Computed values

Q: What does DFT-HSE06 give for Cd4HfSnO8 (space group P2/m)?
A: The calculated widest band gap in the vicinity of the Fermi level is 2.468 eV and the calculated E_gap (HOMO-LUMO) is 2.468 eV.

Q: What does DFT-HSE06 give for Ni substituting for Co in HfCoSi (space group P4/nmm) (1 in 8)?
A: The DOS near EF (about ±0.4 eV) is 0.412 states/eV per atom.

Task: estimate the r²SCAN+D3(BJ) result for a neutral O-site vacancy in LiBaOH (space group P4/nmm) (32-atom supercell, elemental reference states).
Answer: formation energy E_f 6.91 eV

Q: What does DFT-HSE06 give for a (11-20) slab of Cu3Sn (space group P63/mmc) (13.7 Å slab) (remark: doubtful: it includes the strain energy of another functional's geometry)?
A: The E_surf is 1.14 J m-2.